Computed values

[r²SCAN+rVV10 with HSE06 band edges] molybdenum (110)/calcium tungstate (112) interface: E_c − E_F at the interface = 1.29 eV
[r²SCAN+rVV10 with HSE06 band edges] Fm-3m Pt(111) on P2/c ZnWO4(010) (remark: this method failed a lab check: a barrier's change between two metals on one substrate): E_c − E_F at the interface = 1.19 eV, E_F − E_v at the interface = 3.16 eV
[r²SCAN with HSE06 band edges] Hf on GaP(110) (remark: this method failed a lab check: a barrier's change between two contacts on one III–V crystal; this method failed a lab check: a barrier's change between two nitrides or other such compounds on Si or Ge): E_c − E_F at the interface = 1.09 eV, E_F − E_v at the interface = 1.14 eV
[r²SCAN+rVV10 with HSE06 band edges] film of iron rhodium (110) on 4H silicon carbide (10-10) (remark: this method failed a lab check: a barrier's change between two metals on one substrate): E_c − E_F at the interface = 1.83 eV, E_F − E_v at the interface = 1.31 eV
[r²SCAN with HSE06 band edges] silicon (111)/V3Ge interface: E_c − E_F at the interface = 0.451 eV, E_F − E_v at the interface = 0.668 eV
[r²SCAN+rVV10 with HSE06 band edges] film of antimony (0001) on sodium telluride (111) (remark: this method failed a lab check: a barrier's change between two metals on one substrate): E_c − E_F at the interface = 2.00 eV, E_F − E_v at the interface = 0.716 eV
[r²SCAN with HSE06 band edges] aluminum phosphide (001)/iridium interface (remark: this method failed a lab check: a barrier's change between two contacts on one III–V crystal; this method failed a lab check: a barrier's change between two nitrides or other such compounds on Si or Ge): E_c − E_F at the interface = 0.606 eV, E_F − E_v at the interface = 1.65 eV
[r²SCAN+rVV10 with HSE06 band edges] Cr(110) on LaScO3(001) (orthorhombic perovskite structure): E_c − E_F at the interface = 1.24 eV
[r²SCAN+rVV10 with HSE06 band edges] Pm-3m LaCd(110) on P21/m Bi2In4S9(001) (remark: this method failed a lab check: a barrier's change between two metals on one substrate): E_c − E_F at the interface = 0.662 eV, E_F − E_v at the interface = 1.64 eV
[r²SCAN+rVV10 with HSE06 band edges] thallium (10-10) contact to single-layer tin disulfide (remark: this method failed a lab check: a barrier's change between two contacts, against spectra): E_c − E_F at the interface = 0.170 eV, E_F − E_v at the interface = 2.29 eV
[r²SCAN+rVV10 with HSE06 band edges] P63/mmc Ti2AlC(0001) on I-42d CuBSe2(101) (remark: this method failed a lab check: a barrier's change between two metals on one substrate): E_c − E_F at the interface = 1.25 eV, E_F − E_v at the interface = 1.09 eV
[r²SCAN+rVV10 with HSE06 band edges] film of copper diselenide (010) on aluminum antimonide (110), coincidence cell 2 (remark: this method failed a lab check: a barrier's change between two metals on one substrate): E_c − E_F at the interface = 1.09 eV, E_F − E_v at the interface = 0.461 eV
[r²SCAN with HSE06 band edges] beryllium telluride (110)/gallium interface (remark: this method failed a lab check: a barrier's change between two contacts on one III–V crystal; this method failed a lab check: a barrier's change between two nitrides or other such compounds on Si or Ge): E_c − E_F at the interface = 1.39 eV, E_F − E_v at the interface = 1.02 eV
[r²SCAN+rVV10 with HSE06 band edges] Fm-3m ErSb(100) on Fm-3m SrS(100) (remark: this method failed a lab check: a barrier's change between two metals on one substrate; 4f levels left out): E_c − E_F at the interface = 0.469 eV, E_F − E_v at the interface = 2.95 eV
[r²SCAN+rVV10 with HSE06 band edges] antimony (01-12) contact to single-layer molybdenum ditelluride (remark: this method failed a lab check: a barrier's change between two contacts, against spectra): E_c − E_F at the interface = 0.603 eV, E_F − E_v at the interface = 0.773 eV
[r²SCAN+rVV10 with HSE06 band edges] tungsten (110)/baddeleyite-structured hafnium oxide (001) interface: E_c − E_F at the interface = 1.53 eV
[r²SCAN+rVV10 with HSE06 band edges] film of cobalt aluminide (100) on calcium sulfide (100) (remark: this method failed a lab check: a barrier's change between two metals on one substrate): E_c − E_F at the interface = 0.681 eV, E_F − E_v at the interface = 2.71 eV
[r²SCAN+rVV10 with HSE06 band edges] CuAu(101) on MgTiO3(10−14) (ilmenite structure): E_c − E_F at the interface = 1.51 eV
[r²SCAN+rVV10 with HSE06 band edges] P6/mmm LaZn5(10-10) on P-3m1 MgBr2(0001), fit 2 (remark: this method failed a lab check: a barrier's change between two metals on one substrate): E_c − E_F at the interface = 1.09 eV, E_F − E_v at the interface = 4.37 eV
[r²SCAN+rVV10 with HSE06 band edges] P21212 Pd7Se4(110) on I-42m Cu2ZnGeSe4(101) (remark: this method failed a lab check: a barrier's change between two metals on one substrate): E_c − E_F at the interface = 0.311 eV, E_F − E_v at the interface = 0.485 eV
[r²SCAN+rVV10 with HSE06 band edges] film of aluminum (110) on cadmium oxide (100), coincidence cell 2 (remark: this method failed a lab check: a barrier's change between two metals on one substrate): E_c − E_F at the interface = -1.26 eV, E_F − E_v at the interface = 2.14 eV
[r²SCAN+rVV10 with HSE06 band edges] film of cobalt monoboride (210) on perovskite calcium stannate (010) (remark: this method failed a lab check: a barrier's change between two metals on one substrate): E_c − E_F at the interface = 1.40 eV, E_F − E_v at the interface = 2.81 eV
[r²SCAN+rVV10 with HSE06 band edges] Fm-3m Ni(111) on P63mc AlN(0001)A (remark: this method failed a lab check: a barrier's change between two metals on one substrate): E_c − E_F at the interface = 2.99 eV, E_F − E_v at the interface = 2.66 eV
[r²SCAN+rVV10 with HSE06 band edges] film of vanadium aluminum carbide (0001) on cadmium fluoride (111) (remark: this method failed a lab check: a barrier's change between two metals on one substrate): E_c − E_F at the interface = 0.223 eV, E_F − E_v at the interface = 5.00 eV